[HSE06 ΔSCF on r2SCAN+rVV10 geometries] hydroxylated (001) face of anatase-phase TiO2 bearing 4.7 terminal OH groups per square nanometer, Ti atom (in C12H21O2Ti; bonded to 2 O and 5 C, and to O of the surface) of the adsorbed product of the step O-H* + Ti(C5Me5)(OMe)3 → O-Ti(C5Me5)(OMe)2* + MeOH, coverage 0.78 per nm² (remark: not checked against measurements; the real surface's full reconstruction is left out; the product may have lower forms; less sure for a transition metal in a compound): core-level Ti 2p3/2 binding-energy shift (relative to Ti bonded to 3 O and 5 C in gaseous Ti(C5Me5)(OMe)3) = 0.49 eV